DFT results

MnCuGa [P63/mmc], (11-20) facet, t_film = 8.2 Å
functional: HSE06
calculated bandgap energy: 0.0 eV